Simulation summary

DFT-PBEsol gives NaTbSe2 in R-3m (+1.5% (11-20) biaxial strain) a magnetic moment per atom of 1.5 μB per atom.